DFT results

Calculations on UHgTl2I6 (#1) with r²SCAN+U yield a VB effective density of states at 300 K of 2.3e+20 per cm³, an energy offset ΔE to the next same-spin valence band of 0.02 eV and a magnitude of the VBM offset between spin channels of 0.09 eV.

With r²SCAN+U, we obtain for CrCaB3O7 (#67) a VB effective density of states at 300 K of 7.2e+19 per cm³, an energy offset ΔE to the next same-spin valence band of 0.08 eV and a magnitude of the VBM offset between spin channels of 1.15 eV.